Computed values

LiNbO3-type FeInO₃ by DFT-r2SCAN -> formation enthalpy -1.72 eV/atom
tetragonal La1 N2 Ti1 (P4/nmm, tetragonal), double counting: following, bands: r2scan, kelvin: 600 by r²SCAN+DMFT at 600 K -> magnetic-ion character at the poorer band edge in DMFT, set to 0 if gapless or if a wide band determines the gap 0.00 %